Computed values

rev-vdW-DF2 predicts that 4L-WS2 in the AbA-BcB-AbA-BcB configuration (sites lettered from the bottom, anions in capitals, doped by two symmetric gates, carriers at 300 K, atoms held fixed) (remark: not checked against measurements) has a carrier fraction in layer 3 (counted from the bottom) at 1×10¹³ cm⁻² electron doping of 0.37, a carrier fraction in layer 4 (counted from the bottom) at 1×10¹³ cm⁻² electron doping of 0.16, a carrier fraction in layer 1 (counted from the bottom) at 3×10¹³ cm⁻² electron doping of 0.26, a carrier fraction in layer 2 (counted from the bottom) at 3×10¹³ cm⁻² electron doping of 0.23, a carrier fraction in layer 3 (counted from the bottom) at 3×10¹³ cm⁻² electron doping of 0.30 and a carrier fraction in layer 4 (counted from the bottom) at 3×10¹³ cm⁻² electron doping of 0.20.